First-principles data

Formula; Space group; System; Theory; Remark; Isotropic ⁹³Nb hyperfine coupling a [MHz]
monoclinic ZrO2; P21/c; F on O's site next to Nb on Zr's site, charge +1, spin 1/2, on the O site with 3 Zr at a mean 2.09 Å, about C1 symmetry, nucleus: Nb with 6 O at 1.99 to 2.22 Å and 1 F at 2.23 Å, part of the defect and with the most spin; r2SCAN on HSE06 geometries; "transition-metal guests' couplings missed their lab check; much of the isotropic part may be the PAW potential's error; the PAW potential put a test molecule's isotropic part far off; the orbital term is left out, and may be large; in a test radical the isotropic part was over 25% off the all-electron value"; -294
monoclinic HfO2; P2_1/c; Nb-Sc pair (Nb_Hf–Sc_Hf), charge -1, spin 1/2, about C1 symmetry, nucleus: Nb with 7 O at 1.96 to 2.28 Å, part of the defect and with the most spin; PBEsol on HSE06 geometries; "transition-metal guests' couplings missed their lab check; much of the isotropic part may be the PAW potential's error; the PAW potential put a test molecule's isotropic part far off; the orbital term is left out, and may be large"; -132